First-principles data

Within r2SCAN with HSE06 band edges, a C-for-O substitution in Dy2O3 (Ia-3) (μ_C − μ_C(elemental) = 0 eV, μ_O − μ_O(elemental) = 0 eV) (remark: the guest's 4f shell is frozen; not checked against measurements) is found to have a formation energy with Fermi level at valence band top (charge +3) of 0.86 eV, a formation energy with Fermi level at valence band top (charge +2) of 3.30 eV, a formation energy with Fermi level at valence band top (charge +1) of 6.36 eV, a formation energy with Fermi level at valence band top (charge 0) of 9.23 eV, a formation energy with Fermi level at valence band top (charge -1) of 12.66 eV and a formation energy with Fermi level at valence band top (charge -2) of 16.84 eV.

Within ωB97X-D3(BJ), gaseous Cu(OAc)2 (name: bis(acetato)copper) is found to have a zero-point energy of 2.816 eV.

Within a collision-limit estimate on r2SCAN-D4//PBE0-D3(BJ), the gas-phase reaction S(OH)2 → S(OH) + OH (remark: not checked against measurements) is found to have a log10 of an upper bound on the high-pressure rate constant in s⁻¹ (200 °C) of -14.9, a log10 of an upper bound on the high-pressure rate constant in s⁻¹ (300 °C) of -9.2 and a log10 of an upper bound on the high-pressure rate constant in s⁻¹ (400 °C) of -5.2.

Within r2SCAN-D4//PBE0-D3(BJ), the gas-phase reaction Cu(MeCp) → Cu + MeCp (remark: not checked against measurements) is found to have a bond dissociation enthalpy at 298 K of 203.0 kJ/mol.